DFT results

At the DD-r2SCANH with spin-orbit coupling level, CsSb2S4 (P-1) shows an excess of the least direct gap over the band gap by DD-r2SCANH of 0.40 eV.
According to r2SCAN meta-GGA, GaFe4 (I4/m) has an energy of formation of -0.04 eV per atom.